| Compound | Space group | Functional | Cell volume per atom [Å³/atom] |
|---|---|---|---|
| NbNiSi | F-43m | PET-OMat-S (machine-learned potential) | 15 |